Simulation summary

Formula & Space group & Method & Reflectance at a wavelength of 450 nm [%] & Reflectance at a wavelength of 550 nm [%] & Reflectance at a wavelength of 633 nm [%] & Reflectance at a wavelength of 650 nm [%] \\
\hline
Y8C3O2 & C2/m & DFT-r2SCAN & 32 & 35 & 37 & 36 \\
tetragonal Ba$_{3}$Ir$_{2}$Zn$_{7}$ & I4/mmm & DFT-r2SCAN & 31 & 32 & 31 & 31 \\
tetragonal Ba$_{2}$CoCuN & P4/mmm & DFT-r2SCAN & 44 & 44 & 38 & 36 \\
cubic LaMg$_{2}$In & F$\bar{4}$3m & DFT-r2SCAN & 69 & 64 & 60 & 59 \\
VSiAs & P4/nmm & DFT-r2SCAN & 54 & 52 & 51 & 51 \\
Y2Au3InAl4 & P-4m2 & DFT-r2SCAN & 48 & 49 & 47 & 47 \\
orthorhombic LaYGe$_{2}$ & Amm2 & DFT-r2SCAN & 47 & 46 & 43 & 43 \\
rhombohedral BaSr$_{3}$In$_{3}$ & R$\bar{3}$m & DFT-r2SCAN & 56 & 40 & 43 & 46 \\
trigonal SnSb$_{2}$Te$_{3}$ & P$\bar{3}$m1 & r2SCAN+rVV10 & 68 & 63 & 62 & 62 \\
La4SnSb2 & I-42d & r2SCAN+rVV10 & 42 & 37 & 33 & 33 \\
hexagonal LaZnAsN & P6$_{3}$mc & DFT-r2SCAN & 13 & 19 & 35 & 41 \\
trigonal ordered Sr$_{0.5}$Ca$_{0.5}$PtZn & P$\bar{3}$m1 & DFT-r2SCAN & 50 & 53 & 49 & 49 \\
HfTi3 & P63/mmc & DFT-r2SCAN & 58 & 62 & 59 & 60 \\
monoclinic La$_{8}$Y$_{2}$Mg & C2/m & DFT-r2SCAN & 67 & 67 & 67 & 67 \\
cubic VRhIrZn & F$\bar{4}$3m & DFT-r2SCAN & 61 & 56 & 58 & 58 \\
orthorhombic LaPdAu$_{2}$ & Pmmn & DFT-r2SCAN & 40 & 43 & 48 & 50 \\